Computed values

Within r2SCAN, orthorhombic LaS2 is found to have a spontaneous polarisation of 0.0 μC/cm².